Calculated properties

one N2 molecule on free-standing graphene with a six-atom hole (one ring) whose 6 rim atoms are replaced by N was studied in transition-state theory on r²SCAN+rVV10 (remark: not checked against measurements; rough, by a factor of ten or more; no tunnelling), where its log₁₀ of the per-pore translocation rate in s⁻¹ from gas at 25 °C and 1 bar equals -0.7, its common logarithm of the kinetic prefactor in s⁻¹ for transmission through one opening from gas at 1 bar and 25 °C equals 4.5, its log₁₀ of the per-pore translocation rate in s⁻¹ from gas at 400 °C and 1 bar equals 2.8 and its common logarithm of the kinetic prefactor in s⁻¹ for transmission through one opening from gas at 1 bar and 400 °C equals 5.1.